formula  space group  case  method  result
Sc3InAlN5 (110)  I4mm, #107  4.4 Å film  PBEsol  surface energy 1.12 J/m²
RuCoNiAl6 (11-20)  P3m1, #156  6.0 Å film  PBEsol  calculated band gap 0.00 eV